DFT results

We ran r²SCAN+rVV10 on Be-Si co-doped wurtzite GaN with 4.17% Be and 4.17% Si on the cation sites (stress-free, one quasi-random Ga44Be2Si2N48 cell, uniform polarization reversal through the layered hexagonal structure) (remark: this method missed its lab check; real films switch at far lower fields) and found that its intrinsic coercive field for forward switching, from the steepest slope of the energy path is 38.8 MV/cm and its intrinsic coercive field from the maximum slope of the switching path, backward is 39.0 MV/cm.

We ran r2SCAN on polar Pca2₁ Hf0.5Zr0.5O2 with cation-site Y and anion-site H fractions of 3.12% and 1.56% respectively (stress-free, one quasi-random Zr16Hf15YO63H cell, uniform polarization reversal with oxygen crossing the cation planes, through Pbcm) (remark: the same calculation in r2SCAN+rVV10 missed its lab check; real films switch at far lower fields) and found that its intrinsic coercive field for forward switching, from the steepest slope of the energy path is 16.0 MV/cm and its intrinsic coercive field from the maximum slope of the switching path, backward is 15.9 MV/cm.

When N-doped Pca2₁ ZrO2 with N substituting on 3.12% of the anion sublattice and compensating O vacancies on 1.56% of O sites ((001) film at -2% biaxial strain, Zr32O61N2 cell, uniform polarization reversal with oxygen crossing the cation planes, through Pbcm) is calculated with LDA (remark: the same calculation in r2SCAN+rVV10 missed its lab check; real films switch at far lower fields), the intrinsic coercive field for forward switching, from the steepest slope of the energy path is 18.5 MV/cm and the intrinsic coercive field from the maximum slope of the switching path, backward is 18.2 MV/cm.

We ran LDA on Mg-V co-doped wurtzite AlN with 8.33% Mg and 4.17% V on the cation sites (stress-free, one quasi-random Al42Mg4V2N48 cell, uniform polarization reversal through the layered hexagonal structure) (remark: the same calculation in r2SCAN+rVV10 missed its lab check; real films switch at far lower fields) and found that its intrinsic coercive field for forward switching, from the steepest slope of the energy path is 21.9 MV/cm and its intrinsic coercive field from the maximum slope of the switching path, backward is 22.2 MV/cm.

We ran r²SCAN+rVV10 on vacancy-compensated Ba-doped Pca2₁ HfO2, Ba on 6.25% of cation sites and vacancies on 3.12% of O sites ((001) film at 0% biaxial strain, one quasi-random Hf30Ba2O62 cell, uniform polarization reversal with oxygen crossing the cation planes, through Pbcm) (remark: this method missed its lab check; real films switch at far lower fields) and found that its intrinsic coercive field for forward switching, from the steepest slope of the energy path is 18.1 MV/cm and its intrinsic coercive field from the maximum slope of the switching path, backward is 17.8 MV/cm.

We ran LDA on vacancy-compensated Ca-doped Pca2₁ HfO2, Ca on 6.25% of cation sites and vacancies on 3.12% of O sites ((111) film at 0% biaxial strain, one quasi-random Hf30Ca2O62 cell, uniform polarization reversal with the polar and spacer layers swapping roles) (remark: the same calculation in r2SCAN+rVV10 missed its lab check; real films switch at far lower fields) and found that its intrinsic coercive field for forward switching, from the steepest slope of the energy path is 10.5 MV/cm and its intrinsic coercive field from the maximum slope of the switching path, backward is 4.6 MV/cm.

When B4 Al0.67Sc0.33N with 2.08% As occupancy of the anion site (stress-free, one quasi-random Al32Sc16N47As cell, uniform polarization reversal through the layered hexagonal structure) is calculated with r2SCAN (remark: the same calculation in r2SCAN+rVV10 missed its lab check; real films switch at far lower fields), the intrinsic coercive field for forward switching, from the steepest slope of the energy path is 16.0 MV/cm and the intrinsic coercive field from the maximum slope of the switching path, backward is 15.4 MV/cm.

When Ca-Ge co-doped wurtzite AlN with 16.7% Ca and 16.7% Ge on the cation sites (stress-free, one quasi-random Al32Ca8Ge8N48 cell, uniform polarization reversal through the layered hexagonal structure) is calculated with PBEsol (remark: the same calculation in r2SCAN+rVV10 missed its lab check; real films switch at far lower fields), the intrinsic coercive field for forward switching, from the steepest slope of the energy path is 30.8 MV/cm and the intrinsic coercive field from the maximum slope of the switching path, backward is 29.9 MV/cm.